## RuNi3Sn4 [#146]
PET-OMat-S (machine-learned potential) results
formation energy from the elements: -0.06 eV per atom